Simulation summary

monoclinic HfO2, complex of a Nb-for-Hf substitution and a Sn-for-Hf substitution (Nb_Hf–Sn_Hf), defect charge 0, electron spin 1/2, point symmetry ~C1 by DD-PBE0 on HSE06 geometries → N↑ − N↓ summed over all Hf atoms 0.03 electrons, N↑ − N↓ summed over all Nb atoms 0.75 electrons, N↑ − N↓ summed over all O atoms 0.20 electrons, N↑ − N↓ summed over all Sn atoms 0.02 electrons